When a F–F defect pair (F_O–F_O) in hafnon (HfSiO4) (charge +1, spin 1/2, about C2 symmetry, nucleus: O with 1 Si at 1.63 Å and 2 Hf at 2.13 to 2.31 Å, 3.22 Å from the atom with the most spin, mean of 2 alike) is calculated with r2SCAN on HSE06 geometries (remark: this charge is never the stable one; the sign means little, as η is near 1), the oxygen-17 quadrupole coupling constant (QCC) is -2.84 MHz.
We ran r2SCAN+rVV10 on the Wulff shape of non-polar orthorhombic (Pbcn) ZrO2 (with water at a chemical potential of -1.0 eV from a free molecule's energy at 0 K, built from the faces (001), (010), (011), (100), (101), (110), (111)) (remark: not checked against measurements; the Pbcn crystal isn't quite a minimum) and found that its A_(010)/A_tot is 2 %.
When a Mn–vacancy defect pair (Mn_Ga–Vac_Ga) in Ga1 N1 (charge +2, spin 5/2, about Cs symmetry, nucleus: Ga with 4 N at 1.93 to 1.94 Å, 5.57 Å from the atom with the most spin, mean of 2 alike) is calculated with HSE06 (remark: a state with opposed spins is lower; the ground state is unsure; the isotropic part lacks core polarization), the A_iso(⁶⁹Ga) is -21.0 MHz and the b(⁶⁹Ga) (axial hf term, A∥ = a + 2b) is -0.23 MHz.
When the reaction Mo((CH3)3CN)2(N(CH3)2)2* → Mo(CH3C(CH2)(CH3)N)((CH3)3CN)(N(CH3)2)2* + H* on Mo(321) precovered with 1.8 (CH3)3CN per nm² (1.67 nm² surface supercell) is calculated with harmonic transition-state theory on RPBE//rev-vdW-DF2 (remark: may be too fast, as any rise to the separated fragments isn't counted), the log10 of the unblocked reaction probability per gas-surface encounter at 300 °C (no blocking by the layer) is -31.9.